When a Ga atom (in C2H6Ga; bonded to 2 C, and to 2 O of the surface) of the adsorbed product of the step O-H* + GaMe3 → O-GaMe2* + CH4 on (001)-oriented anatase TiO2 after surface hydroxylation (4.7 × 10¹⁴ terminal OH groups/cm²) (θ = 0.78 nm⁻²) is calculated with r2SCAN ΔSCF on r2SCAN+rVV10 geometries (remark: its lab check passed, but had no case like this; the real surface's full reconstruction is left out; its calibration, in a metal, may not carry over; the product may have lower forms), the EB(Ga 2p3/2) (adsorbate-free surface E_vac = 0, calibrated to one experimental line) is 1122.25 eV.
We ran HSE06 ΔSCF on r2SCAN+rVV10 geometries on an O atom (in C3H7O; bonded to C, and to Si of the surface) of reacted AlMe2(OiPr) (split into Al (on N), 2 × CH3 (on Si) and C3H7O (on Si)) on bare β-Si3N4(0001) (coverage 0.67 per nm²) (remark: not checked against measurements; the surface is metastable, as it has a lower form; other products may be lower) and found that its shift in oxygen 1s binding energy from that of oxygen bonded to carbon and aluminum in dimethylaluminium isopropoxide vapour is 0.63 eV.